First-principles data

Q: What does r²SCAN+rVV10 give for initially clean Ru(101̄0) after adsorption of 6.5 H atoms per nm² (lateral cell area of 0.92 nm²) (remark: from a provisional projection; its electronic state is in doubt; r2SCAN+rVV10's magnetism here may be an artefact)?
A: The mean ICOHP of the intact back bonds to Ru before the modification (surface Ru bonded to 1 H of the added atoms) is -1.64 eV and the mean ICOHP of the intact back bonds to Ru after the modification (surface Ru bonded to 1 H of the added atoms) is -1.55 eV.